Computed values

At the r²SCAN level, SnSi3 in #156 shows a theoretical smallest direct gap of 0.299 eV.